First-principles data

- Bi2BaO4 (space group C2/m), point defect Sn_{Bi}, 4i site at (0.43, 0, 0.74): r²SCAN+rVV10 with HSE06 band edges transition level above valence band (+1/-1) 2.19 eV, transition level below conduction band (+1/-1) 1.53 eV
- chalcopyrite AgGaSe2 (space group I-42d), interstitial Se: HSE transition level above valence band (+1/0) 0.27 eV, transition level below conduction band (+1/0) 1.13 eV
- HZO (HfZrO4) (space group Pc), (Al_{Zr} + W_{Hf}) complex, long-range-ordered alloy: PBE0 (remark: some electrons of Al_Zr–W_Hf(-4) may be the host's own) transition level above valence band (-3/-4) 5.64 eV
- TaNdNaKO5 (space group P4/nmm), point defect Ti_{Ta}: r²SCAN with HSE06 band edges (remark: 4f levels left out) transition level above valence band (+1/0) 0.76 eV, transition level below conduction band (+1/0) 4.21 eV, transition level above valence band (0/-1) 1.10 eV, transition level below conduction band (0/-1) 3.87 eV
- Cd5SeS4 (space group R3m), point defect v_{Se}: r²SCAN+rVV10 with HSE06 band edges (remark: further charges may be stable) transition level above valence band (+2/0) 0.61 eV, transition level below conduction band (+2/0) 1.10 eV
- Na14Cd2O9 (space group P-3), Co on Cd's site: DD-RSH-CAM (remark: further charges may be stable) transition level above valence band (+3/+1) 0.54 eV, transition level below conduction band (+3/+1) 4.32 eV, transition level above valence band (+1/0) 2.83 eV, transition level below conduction band (+1/0) 2.04 eV
- triclinic magnesium pyrovanadate, point defect Va_{O}, 2i site at (0.32, 0.26, 0.23): r²SCAN with HSE06 band edges (remark: further charges may be stable) transition level above valence band (+2/+1) 2.71 eV, transition level below conduction band (+2/+1) 1.61 eV
- BaSr3F8 (space group Pm-3m), Li on Sr's site: r²SCAN with HSE06 band edges transition level above valence band (+1/0) 1.17 eV, transition level below conduction band (+1/0) 7.46 eV, transition level above valence band (0/-1) 1.38 eV, transition level below conduction band (0/-1) 7.24 eV